Computed values

1. hexagonal BN, As<sub>i</sub>: HSE nearest-neighbor As-B distance (charge state -3) 2.04 Å